Simulation summary

| compound | symmetry | case | functional | calculated band gap [eV] |
|---|---|---|---|---|
| orthorhombic TaCd | Cmme | - | DFT (PBEsol) | 0.00 |
| monoclinic Sr₂Ca₂Ga₃GeN₄ | Pm | with the lattice vectors of Sr₂Ca₂Si₃GeN₄ | HISS | 0.00 |
| trigonal AuAgCl₆ | P312 | 1.5 GPa | HSE06 hybrid DFT | 1.09 |
| rhombohedral VMn₃Se₆ | R3̄ | -0.8% (0001) biaxial strain | r2SCAN meta-GGA | 0.00 |